Calculated properties

DFT (PBEsol) gives neutral V(Ba) in BaTaO3 (Pm-3m, No. 221) (cell size N_atoms = 35) a mean outward displacement of first-shell atoms from the defect site of 0.048 Å and a largest displacement magnitude among host-lattice atoms of 0.051 Å. DFT (PBE) gives a neutral Ta vacancy in TaNb3C4 (P-6m2) (32-atom cell) a mean outward displacement of first-shell atoms from the defect site of 0.058 Å and a largest displacement magnitude among host-lattice atoms of 0.113 Å. DFT-LDA predicts that neutral V(O) (4-fold site) in Hf3TiO8 (I-42m, No. 121) (cell size N_atoms = 24) (remark: doubtful: the result may have an error that comes from the set-up or the analysis) has a mean outward displacement of first-shell atoms from the defect site of -0.157 Å. DFT (r2SCAN) gives neutral In(Ga) in InGaMgO4 (R3m, No. 160) (cell size N_atoms = 28) a mean outward displacement of first-shell atoms from the defect site of 0.128 Å and a largest displacement magnitude among host-lattice atoms of 0.133 Å. DFT (PBE) gives neutral V(O) (site 2 of 4) in hafnium zirconate (HfZrO4) (Pc, No. 7) (cell size N_atoms = 24) a mean outward displacement of first-shell atoms from the defect site of 0.002 Å and a largest displacement magnitude among host-lattice atoms of 0.064 Å. PBE+D3(BJ) predicts that a neutral Ga-on-Se antisite (site 2 of 3) in Ga4TeSe3 (P3m1) (32-atom cell) has a mean outward displacement of first-shell atoms from the defect site of -0.082 Å and a largest displacement magnitude among host-lattice atoms of 0.164 Å. DFT (PBE) gives a neutral In-on-Ga antisite (site 2 of 4) in InGa4AlP6 (P3m1) (36-atom cell) a mean outward displacement of first-shell atoms from the defect site of 0.139 Å and a largest displacement magnitude among host-lattice atoms of 0.143 Å. DFT (PBEsol) predicts that neutral V(O) (next to 1 Ga and 1 Sb) in Sr2GaSbO6 (P4/mbm, No. 127) (cell size N_atoms = 40) has a mean outward displacement of first-shell atoms from the defect site of 0.010 Å and a largest displacement magnitude among host-lattice atoms of 0.159 Å. DFT (PBEsol) predicts that neutral V(C) in zeta-Fe2N-type tungsten hemicarbide (cell size N_atoms = 24) has a mean outward displacement of first-shell atoms from the defect site of -0.054 Å and a largest displacement magnitude among host-lattice atoms of 0.061 Å. DFT (PBEsol) gives neutral Mn(Co) in Ti2MnCo (Fm-3m, No. 225) (cell size N_atoms = 32) a mean outward displacement of first-shell atoms from the defect site of -0.020 Å and a largest displacement magnitude among host-lattice atoms of 0.020 Å. DFT (PBEsol) predicts that neutral Sc(Ga) (site 1 of 2) in ScGa2Al3N6 (Cm, No. 8) (cell size N_atoms = 36) has a mean outward displacement of first-shell atoms from the defect site of 0.089 Å and a largest displacement magnitude among host-lattice atoms of 0.132 Å. DFT (PBEsol) gives neutral In(Ga) in In3GaP4 (P-43m, No. 215) (cell size N_atoms = 32) a mean outward displacement of first-shell atoms from the defect site of 0.145 Å and a largest displacement magnitude among host-lattice atoms of 0.145 Å. PBE+D3(BJ) predicts that neutral V(Ga) (site 2 of 4) in gallium monosulfide (GaS) (P6_3mc, No. 186) (cell size N_atoms = 48) has a mean outward displacement of first-shell atoms from the defect site of -0.611 Å and a largest displacement magnitude among host-lattice atoms of 1.206 Å. DFT (r2SCAN) gives neutral V(Ti) (site 2 of 7) in HfTi7Si8 (Pm, No. 6) (cell size N_atoms = 32) a mean outward displacement of first-shell atoms from the defect site of -0.061 Å and a largest displacement magnitude among host-lattice atoms of 0.121 Å. DFT (PBEsol) gives neutral V(Hf) (6-fold site) in spinel trihafnium tetranitride (cell size N_atoms = 28) a mean outward displacement of first-shell atoms from the defect site of 0.211 Å and a largest displacement magnitude among host-lattice atoms of 0.236 Å. DFT (PBEsol) gives neutral V(La) (7-fold site) in La2Ti2SiO9 (C2/m, No. 12) (cell size N_atoms = 28) a mean outward displacement of first-shell atoms from the defect site of 0.163 Å and a largest displacement magnitude among host-lattice atoms of 0.599 Å. DFT (r2SCAN) gives neutral V(C) (next to 2 Hf and 4 Ta) in HfTa3C4 (Pm-3m, No. 221) (cell size N_atoms = 32) a mean outward displacement of first-shell atoms from the defect site of 0.097 Å and a largest displacement magnitude among host-lattice atoms of 0.126 Å. DFT (PBE) predicts that a neutral Sb-on-Ni antisite in NiSbTe4 (P2/m) (24-atom cell) has a mean outward displacement of first-shell atoms from the defect site of 0.355 Å and a largest displacement magnitude among host-lattice atoms of 0.369 Å. DFT (PBE) predicts that neutral V(N) (next to 6 W) in NbW2CN2 (P3m1, No. 156) (cell size N_atoms = 24) has a mean outward displacement of first-shell atoms from the defect site of -0.018 Å and a largest displacement magnitude among host-lattice atoms of 0.029 Å. r2SCAN+D3(BJ) gives neutral Ta(Mo) (site 1 of 2) in TaWMo2S8 (P3m1, No. 156) (cell size N_atoms = 36) a mean outward displacement of first-shell atoms from the defect site of 0.028 Å and a largest displacement magnitude among host-lattice atoms of 0.031 Å. DFT (r2SCAN) gives neutral Ta(Nb) in VTaNbC3 (P3m1, No. 156) (cell size N_atoms = 24) a mean outward displacement of first-shell atoms from the defect site of -0.012 Å and a largest displacement magnitude among host-lattice atoms of 0.099 Å. DFT (PBE) gives a neutral Li vacancy (site 1 of 2) in Li2TaNbO6 (R3) (40-atom cell) a mean outward displacement of first-shell atoms from the defect site of 0.106 Å and a largest displacement magnitude among host-lattice atoms of 0.133 Å. DFT (PBE) predicts that neutral Cu(As) in NaCuAs (P6_3/mmc, No. 194) (cell size N_atoms = 24) has a mean outward displacement of first-shell atoms from the defect site of 0.075 Å and a largest displacement magnitude among host-lattice atoms of 0.075 Å. DFT (PBE) gives a neutral O vacancy (site 3 of 4) in BaSrTi2O6 (P4mm) (30-atom cell) a mean outward displacement of first-shell atoms from the defect site of 0.138 Å and a largest displacement magnitude among host-lattice atoms of 0.195 Å.